Simulation summary

reaction Ti(N(CH3)2)2Cl2(g) + 3/2 Si2H6(g) → TiSi2(s) + 2 CH3NCH2(g) + SiCl2(g) + 11/2 H2(g)
functional: rev-vdW-DF2
remark: this method missed its lab check, putting depositions too far uphill
electronic reaction energy: 3.73 eV
reaction free energy with each gas at 1 bar (200 °C): -0.24 eV
reaction free energy with each gas at 1 bar (300 °C): -0.95 eV
reaction free energy with each gas at 1 bar (400 °C): -1.67 eV

adsorbed CH$_{3}$CH(CH$_{3}$)CH$_{3}$ on Si-terminated tetragonal WSi$_{2}$(112)
functional: detailed balance with unit sticking on rev-vdW-DF2
remark: this method missed its lab check on binding energies
log10 of the desorption rate constant in s⁻¹ (200 °C): 11.5
log10 of the desorption rate constant in s⁻¹ (300 °C): 12.1
log10 of the desorption rate constant in s⁻¹ (400 °C): 12.4

SiO2 on 4H-SiC(11-20), Si atom (bonded to 3 C at 1.91 to 2.07 Å; 0.0 Å from the defect's centre; 0.6 Å into the 4H-SiC from the interface) at a Si dangling bond (backed by three C) (charge -1; 0.6 Å into the 4H-SiC from the interface) in a stack
functional: HSE06 ΔSCF
remark: atoms' shifts narrowly missed their lab check; one small model of the interface; the frozen core made Si's shifts 12% too large in test molecules
core-level Si 2p binding-energy shift (relative to the same atom without the defect): -2.02 eV

a-In$_{2}$O$_{3}$, In atom (bonded to 5 O; 3.03 Å from the defect) at an O vacancy (charge 0; the missing O was bonded to 4 In; nearest metals In at 1.8 Å, In at 2.2 Å, In at 2.9 Å, In at 3.0 Å and In at 3.1 Å)
functional: r²SCAN
remark: such values missed their lab check, which had only other elements; a learned potential made the glass; it may ionize in a larger cell; includes a lasting rearrangement of the glass; the sign means little, as η is near 1
quadrupole coupling C_Q of ¹¹⁵In: -339 MHz
field-gradient asymmetry η: 0.91